When ordered AgTlS<sub>1.5</sub>Te<sub>0.25</sub>Se<sub>0.25</sub> in P1 is calculated with r²SCAN, the heat of formation is -0.21 eV/atom.
We ran r2SCAN+SOC on SrIr<sub>4</sub>Ga<sub>2</sub>Ge<sub>4</sub> in I-42m (remark: doubtful: it includes the strain energy of another functional's geometry) and found that its heat of formation is -0.54 eV/atom.
We ran PBEsol on RuOs<sub>2</sub>P<sub>12</sub> in P-1 and found that its heat of formation is -0.47 eV/atom.
We ran HSE06 on ordered GaP<sub>0.5</sub>As<sub>0.5</sub> in Pmc2<sub>1</sub> and found that its heat of formation is -0.48 eV/atom.
When Ba<sub>2</sub>Sr<sub>6</sub>Ca in C2/m is calculated with optPBE-vdW (remark: doubtful: it includes the strain energy of another functional's geometry), the heat of formation is 0.02 eV/atom.
When Mn2ZrWO8 in Cmmm is calculated with r2SCAN+rVV10 (remark: not the ground state), the heat of formation is -2.57 eV/atom.
We ran PET-OMat-S (machine-learned potential) on LaPt<sub>2</sub>Zn<sub>4</sub> in P4<sub>2</sub>/mnm and found that its heat of formation is -0.68 eV/atom.
We ran PBEsol on Zr<sub>2</sub>HfTaC<sub>2</sub>N<sub>2</sub> in C2/m and found that its heat of formation is -1.35 eV/atom.
We ran r²SCAN on Lu<sub>2</sub>ZrTiO<sub>7</sub> in Imma and found that its heat of formation is -3.70 eV/atom.
When Ba<sub>4</sub>SrAu in P2<sub>1</sub>/m is calculated with LDA (remark: doubtful: it includes the strain energy of another functional's geometry), the heat of formation is -0.06 eV/atom.
When ordered Hf<sub>0.5</sub>Zr<sub>0.5</sub>Se<sub>0.5</sub>S<sub>0.5</sub>Te in C2/m is calculated with SevenNet-0 (machine-learned potential) (remark: doubtful: it includes the strain energy of another functional's geometry), the heat of formation is -1.11 eV/atom.
When ordered ScHf<sub>2.5</sub>Zr<sub>0.5</sub>N<sub>4</sub> in I4/mmm is calculated with N12, the heat of formation is -1.76 eV/atom.
When monoclinic LaTaO4 in P21/c is calculated with SevenNet-0 (machine-learned potential), the heat of formation is -3.30 eV/atom.
We ran SevenNet-0 (machine-learned potential) on ordered Hf<sub>2</sub>Ta<sub>0.5</sub>Nb<sub>0.5</sub>Se<sub>3</sub>Te<sub>3</sub> in P1 (remark: doubtful: it includes the strain energy of another functional's geometry) and found that its heat of formation is -0.93 eV/atom.
Experiment gives Al2SiO5 (Pnma) a formation enthalpy of -623.7 kcal/mol (sillimanite, 298 K). When sillimanite (Al2SiO5) in Pnma is calculated with HSE06, the heat of formation is -3.06 eV/atom.
We ran MACE-MPA-0 (machine-learned potential) on MnPd3Al4 in P4/mmm and found that its heat of formation is -0.72 eV/atom.
When a sheet of SbAsO3 in P21/c (1 layer) is calculated with r2SCAN+D3(BJ), the heat of formation is -1.31 eV/atom.
We ran r²SCAN on ordered Mg<sub>0.25</sub>Zn<sub>0.75</sub>O in Cmcm and found that its heat of formation is -1.91 eV/atom.
We ran HSE06 on Zr<sub>2</sub>VCo<sub>3</sub> in R-3m and found that its heat of formation is -0.01 eV/atom.
We ran r²SCAN on RbNaCdO<sub>2</sub> in C2/c and found that its heat of formation is -1.34 eV/atom.
We ran r2SCAN+rVV10 on MoNi5 in P-62m and found that its heat of formation is 0.01 eV/atom.
When Li4CuCl5 in R3m is calculated with WC (remark: doubtful: it includes the strain energy of another functional's geometry), the heat of formation is -1.56 eV/atom.
When MnPd4 in I4/m is calculated with r²SCAN (remark: not the ground state), the heat of formation is -0.30 eV/atom.
We ran optB88-vdW on ordered AuAl<sub>0.5</sub>Ga<sub>0.5</sub>S<sub>2</sub> in I222 and found that its heat of formation is -0.71 eV/atom.